First-principles data

| compound | space group | theory | remark | mixing energy relative to Cs₂CdTe₂ and Cs₂HgTe₂ in the Ibam structure [meV per atom] |
|---|---|---|---|---|
| ordered Cs₂Cd₀.₅Hg₀.₅Te₂ | I222 | PBEsol+D3 | doubtful: it includes the strain energy of another functional's geometry | 0.374 |